First-principles data

| crystal | system | method | remark | relative energy of substitutional Ag, referenced to the most stable Ag state there [eV] |
|---|---|---|---|---|
| Ag migration along the Ti-terminated Ir(111)/TiN(111) coincidence interface | commensurate 16:13 interface supercell, rotated 13.9°, TiN strained 0.8%/0.8% | RPBE | the same calculation in r2SCAN missed its lab check; an idealized interface | 0.00 |